trigonal Cr₂S₃Se [P3m1]
functional: r2SCAN+rVV10
remark: doubtful: the gap is so narrow that the bands may be inverted
harmonic average of the effective mass of holes over crystal directions: 2.125 m_0

corundum-type Mg₄Ta₂O₉ [P3̄c1], biaxial ε_∥ = +1.5%, (0001) plane
functional: GGA-PBEsol
remark: doubtful
harmonic average of the effective mass of holes over crystal directions: 2.747 m_0

tetragonal Rb₂CdGeSe₄ [I4̄]
functional: LAK
harmonic average of the effective mass of holes over crystal directions: 0.895 m_0
median energy of optical transitions: 5.826 eV

rhombohedral CsHgAs₃O₆ [R3]
functional: LDA
harmonic average of the effective mass of holes over crystal directions: 0.937 m_0

monoclinic Cu₂CaSiS₃Se [Cm]
functional: r²SCAN
harmonic average of the effective mass of holes over crystal directions: 0.743 m_0
polycrystalline shear modulus in the Voigt-Reuss-Hill approximation: 20.86 GPa
VRH-averaged elastic modulus E: 56.67 GPa
Voigt-Reuss-Hill Poisson ratio ν_VRH: 0.358
v_L (polycrystal): 5.003 km s⁻¹

monoclinic Sn₃SiS₄Se₄ [P2/m], (100) biaxial strain, ε_∥ = +1.5%, ε_⊥ = 0
functional: mBJ
harmonic average of the effective mass of holes over crystal directions: 1.550 m_0

GaScO3 [R3m]
functional: rev-vdW-DF2
harmonic average of the effective mass of holes over crystal directions: 0.620 m_0

Sr2V2O7 [Cmcm]
functional: r²SCAN
remark: doubtful
harmonic average of the effective mass of holes over crystal directions: 1.995 m_0

orthorhombic BeCd₃Se₂Te₂ [Pmm2]
functional: rSCAN
harmonic average of the effective mass of holes over crystal directions: 0.249 m_0
median energy of optical transitions: 5.065 eV

tetragonal strontium scandium oxide Sr₃Sc₂O₆ [I4/mmm]
functional: mBJ
harmonic average of the effective mass of holes over crystal directions: 1.500 m_0

CaAt2 [P-3m1]
functional: LDA
harmonic average of the effective mass of holes over crystal directions: 0.580 m_0

C4H4TlI3N2 [P-1]
functional: LDA
remark: doubtful
harmonic average of the effective mass of holes over crystal directions: 3.001 m_0